{"formula": "half-Heusler MgPdSb", "sg": "No. 216", "xc": "RPBE", "remark": "+4.05 eV on another face", "difference in energy of adsorption (C minus O) at the GGA-RPBE level [eV]": 3.31}